First-principles data

Compound, Symmetry, System, Functional, Remark, Result
InGaAl2N4, I-4, "(100) surface, 4.6 Å film", DFT-PBE, -, ionization energy 4.3 eV
trigonal Cs2NaBr3, P-3m1, -, DFT-PBE, -, theoretical VBM–CBM gap 4.1 eV
SnGeSe4, -, 2D form, DFT (r2SCAN), -, theoretical VBM–CBM gap 0.5 eV
rhombohedral In2CuIrSn2, R-3m, -, MACE-MPA-0 (machine-learned potential), -, elastic stiffness c44 20.16 GPa
delafossite CuYO2, R-3m, "(11-20) face, 3.5 Å thin film", DFT-PBEsol, -, mean NN distance 1.869 Å; distance between the top and bottom atomic planes of the slab 1.870 Å; shortest interatomic contact 1.789 Å
hexagonal NbSiC2, P6_3mc, "(11-20) face, 6.4 Å thin film", PET-OMAD-S (machine-learned potential), -, surface energy σ 1.9 J m⁻²
rhombohedral Rb2O6IBr, R3m, "N-for-O substitution (N(O)) (next to 1 I), dopant: N, 16.7%", DFT-PBEsol, -, cell length a 6.283 Å; c lattice constant 16.05 Å; mean separation between the doped site and its nearest neighbour (NN) 1.905 Å; relative variation of the volume per atom 1.918 %
orthorhombic Co3NiSi8, Cmmm, "neutral Si vacancy (V(Si)) (next to 3 Co and 1 Ni), periodic cell with 24 atoms", DFT-PBEsol, -, average nearest-neighbor outward relaxation at the defect site 0.001 Å; maximum host-atom displacement Δr_max 0.025 Å
monoclinic NiCu5, P2/m, "(001) face, 6.2 Å thin film", DFT-PBE, -, work function 4.8 eV
tetragonal NiIn2, I4/mcm, "(101) face, 4.2 Å thin film", DFT-PBE, -, mean NN distance 2.637 Å; distance between the top and bottom atomic planes of the slab 2.445 Å; shortest interatomic contact 2.557 Å
Hf2MnCo, P4/mmm, "(110) surface, 8.8 Å film", LDA (VWN), doubtful: it includes the strain energy of another functional's geometry, surface energy σ 2.6 J m⁻²
hexagonal Sn3Ge3N8, P-6, -, HSE06@PBE, -, theoretical largest energy gap near the Fermi level 1.726 eV; theoretical energy gap between occupied and unoccupied states 1.726 eV